Computed values

| formula | symmetry | system | method | median phonon mean free path for heat conduction [nm] | median speed of heat-carrying phonons [km s⁻¹] | median relaxation time of heat-carrying phonons [ps] |
|---|---|---|---|---|---|---|
| barium zinc oxide (BaZnO2) | P3121, #152 | at 300 K | r2SCAN | 42 | 2.3 | 17 |
| calcium iron nitride (Ca3FeN3) | P63/m, #176 | at 600 K | r2SCAN | 17 | 3.7 | 3.6 |
| FeAl6 | Cmcm | at 300 K | r2SCAN | 11 | 3.8 | 2.5 |
| AgIn3Sb2Te2 | P-4m2, #115 | at 600 K | r²SCAN+rVV10 | 12 | 1.5 | 7.5 |
| Na3MoO3F3 | R3, #146 | at 300 K | r2SCAN | 14 | 2.6 | 4.9 |
| Ag2Ga2TeSe3 | C2, #5 | at 300 K | r²SCAN+rVV10 | 4.4 | 1.3 | 3.8 |
| Y2GeO5 | P21/c, #14 | at 600 K | r2SCAN | 17 | 3.2 | 4.0 |
| sodium niobium selenide (NaNbSe2) | P63/mmc, #194 | at 600 K | r2SCAN | 12 | 2.4 | 6.0 |
| Ta2AlC MAX phase | P63/mmc | at 600 K | r2SCAN | 45 | 2.4 | 19 |
| D022 TaPd3 | I4/mmm | at 300 K | r2SCAN | 15 | 2.0 | 8.1 |
| infinite-layer SrFeO2 | P4/mmm | at 600 K | r²SCAN+U | 3.8 | 3.3 | 1.5 |
| Ba2AgSbO6 | I4/m | at 300 K | r2SCAN | 9.0 | 2.5 | 3.6 |
| KYO2 | R-3m | at 600 K | r2SCAN | 7.8 | 3.3 | 2.6 |
| Ge2ON2 | Cmc21, #36 | at 600 K | r2SCAN | 88 | 3.7 | 22 |
| lithium bismuth fluoride (LiBiF6) | R-3, #148 | at 300 K | r2SCAN | 13 | 1.8 | 6.1 |
| SrGeF | R-3m, #166 | at 300 K | r2SCAN | 23 | 2.4 | 9.3 |